DFT results

Formula; System; Method; Remark; Result
slab model of the orthorhombic Pca21 Hf₀.₅Zr₀.₅O₂ (001) surface (free-standing, 12 cation layers); polar axis c, Hf and Zr in alternate planes, with 1 × (F⁻ added on the positive face and O replaced by F on the negative face) per 26 Å² cell; r2SCAN+rVV10; "not checked against measurements; the k-mesh can miss a band edge"; "ionization energy at the positive polar face 6.85 eV; ionization energy (IE) at the face with negative polarization charge 7.31 eV; EA (positive polar face) 2.68 eV; electron affinity E_vac − EC on the side with negative bound polarization charge 3.14 eV; calculated band gap (counting any surface states) 4.17 eV"
unsupported (1̄11) nanosheet comprising 2 cationic layers of m-HfO₂ (P21/c); in-plane lattice relaxed, with areas as cut, bare; r2SCAN+rVV10; "the same calculation in HSE06 missed its lab check; the k-mesh can miss a band edge"; E_vac − E_VBM(bulk) averaged over both surfaces 7.24 eV